DFT results

Compound; Symmetry; Case; Theory; Remark; Result
TiC₂N₆H₁₂F₆; C2/m; -; r²SCAN+rVV10; -; "Ti a-axis RMS displacement at 298 K 0.125 angstrom; rms displacement of Ti along the b axis at 298 K 0.130 angstrom; Ti c-axis RMS displacement at 298 K 0.153 angstrom; C a-axis RMS displacement at 298 K 0.146 angstrom; rms displacement of C along the b axis at 298 K 0.146 angstrom; C c-axis RMS displacement at 298 K 0.157 angstrom"
Y₂Au₆Zn; P3̄m1; -; r2SCAN; -; "electric field gradient Vzz at Au -8.06 ×10²¹ V/m²; Au quadrupolar asymmetry parameter ηQ 0.14; magnitude of e²qQ/h at the Au site 107 MHz; highest pure quadrupole resonance frequency of gold 53.5 MHz"
SrIr₂Ge₂; I4/mmm; -; r2SCAN; -; "magnitude of e²qQ/h at the Ir site 67.8 MHz; highest pure quadrupole resonance frequency of iridium 33.9 MHz"
orthorhombic CaNb₂O₄(100) on top of cubic PbS(100); -; -; r²SCAN+rVV10 with HSE06 band edges; this method missed its lab check; band offset CBM(film) − CBM(substrate) 2.11 eV
AuAl₂(111)/monolayer MoTe₂; -; -; r²SCAN+rVV10; -; vacuum level (VL) shift due to the added sheet -0.107 eV
tetragonal NbP(001) on top of HfO₂(100) [Pca2₁]; -; -; r²SCAN+rVV10; this method failed a lab check: work of separation; interface separation energy 1.64 J/m^2
Au₆Sn₁₂Ge; R3̄; Au-197 Moessbauer spectrometry; r2SCAN; -; "quadrupole splitting ΔEQ of Au -0.25 mm/s; electric field gradient Vzz at Au -2.21 ×10²¹ V/m²; Au quadrupolar asymmetry parameter ηQ 0.64"
IrO2F; Cc; 193Ir Mössbauer spectrum; r2SCAN; -; "quadrupole splitting ΔEQ of Ir 2.72 mm/s; electric field gradient Vzz at Ir 15.5 ×10²¹ V/m²; Ir quadrupolar asymmetry parameter ηQ 0.95"
Ba₄AsSe₂; Cmcm; -; r²SCAN+rVV10; -; magnetization M 0.00 Bohr magnetons per atom
tetragonal BaTiO₃(210) on top of cubic CsBr(110); -; -; r²SCAN+rVV10; -; dipole potential step across the interface 0.35 eV
Au₂RhIn; P4/mmm; Au-197 Moessbauer spectrometry; r2SCAN; -; "quadrupole splitting ΔEQ of Au 1.79 mm/s; electric field gradient Vzz at Au 14.9 ×10²¹ V/m²; Au quadrupolar asymmetry parameter ηQ 0.91"
α-germanium telluride; -; -; HSE06 + SOC; -; "σ/τ (undoped, 300 K) 3.6e-05 ×10¹⁸ per Ω m s; σ/τ (undoped, 600 K) 0.035 ×10¹⁸ per Ω m s; σ/τ (undoped, 900 K) 0.51 ×10¹⁸ per Ω m s"